r2SCAN+rVV10 gives a surface Ga atom (bonded to 5 O; 4.4 Å below the adsorbate-free surface's top heavy atom) beside intact adsorbed AlMe2Cl on a-InGaZnO₄ with OH coverage of 6.9 nm⁻² (surface coverage 0.86 nm⁻²) (remark: one small patch, and a learned potential made the glass; the surface is metastable, as it has a lower form; a bond of the surface opens) a length of the shortest gallium–oxygen bond of 1.86 Å and a largest bonded Ga–O distance of 2.05 Å.